Simulation summary

wurtzite AlN (P6₃mc), nitrogen–germanium complex (Nᵢ–Ge(Al)), charge +1, spin 1/2, about Cs symmetry, nucleus: N with 1 N at 1.34 Å and 3 Al at 1.85 to 2.22 Å, part of the defect, 1.34 Å from the atom with the most spin | PBEsol on HSE06 geometries | isotropic hyperfine parameter A_iso of ¹⁴N 2.56 MHz | nitrogen-14 anisotropic hyperfine parameter (A∥ − a)/2 15.3 MHz | ¹⁴N NQCC -4.48 MHz | spin-up minus spin-down electron count in the atom's Voronoi cell 0.259 electrons
hexagonal GaN, platinum in an interstitial position (Ptᵢ), charge +3, spin 1/2, about C1 symmetry, nucleus: N with 4 Ga at 1.98 to 2.03 Å and 1 Pt at 2.37 Å, 2.37 Å from the atom with the most spin | HSE06 (remark: this charge is never the stable one) | isotropic hyperfine parameter A_iso of ¹⁴N 39.9 MHz | nitrogen-14 anisotropic hyperfine parameter (A∥ − a)/2 7.91 MHz | ¹⁴N NQCC 1.12 MHz | η 0.62 | spin-up minus spin-down electron count in the atom's Voronoi cell 0.159 electrons | PAW-sphere s spin population of the atom 0.015 electrons